First-principles data

| crystal | space group | system | theory | work function [eV] |
|---|---|---|---|---|
| L21 Co₂TaGa | - | (110) surface plane, Co₂TaGa-terminated, with Co₂TaGa beneath | r2SCAN meta-GGA | 4.6 |
| YRh2Ge2 | I4/mmm | (101) surface, ending in Rh over Ge | r2SCAN meta-GGA | 4.8 |
| CsCl-type zirconium cobalt | - | (111) surface plane, terminated by half a layer of Zr, with Co beneath | r2SCAN meta-GGA | 3.2 |
| Cu7Ge | Fm-3m | (111) surface, ending in 4 Cu over Cu3Ge | r2SCAN meta-GGA | 5.0 |